DFT results

formula, space group, case, theory, remark, work function [eV]
tetragonal AgZn₄, I4/mmm, "(101) face, 8.2 Å film", r2SCAN meta-GGA, -, 4.38
orthorhombic Ta₃WMo₂, Cmmm, "(100) face, 9.2 Å film", HSEsol+SOC, -, 4.94
cubic BaSi₂, -, "(001) face, 5.0 Å film", r2SCAN meta-GGA, doubtful, 2.99
orthorhombic La₃AuAg₃, Imm2, "(100) face, 9.3 Å film", r2SCAN meta-GGA, -, 3.10
Ni5Sn, Cmmm, "(100) surface, 7.3 Å film", r2SCAN meta-GGA, doubtful, 4.75
tetragonal La₃Cu, P4/mmm, "(110) face, 12.8 Å film", DFT (PBEsol), -, 2.89
TaSn₂S₄Se₂, -, "Te substituting for S (next to 3 Sn) in a sheet, 1 in 12", DFT (PBEsol), doubtful, 5.38
AlB2-type YB2, P6/mmm, "(10-11) surface, 15.9 Å film", HSE06 hybrid DFT, -, 3.21
SbSeO, -, "Pb substituting for Sb in a sheet, 1 in 10", DFT-LDA, doubtful, 4.90
orthorhombic V₂Pt, Fmmm, "(001) face, 17.6 Å film", HSE06 hybrid DFT, -, 4.61
tetragonal RaCrS₂, P4/nmm, "(001) face, 9.1 Å film", DFT (PBEsol), -, 2.91
orthorhombic Hf₃Rh₂PdGaAl₂, Amm2, "(010) face, 18.6 Å film", DFT-LDA, -, 4.44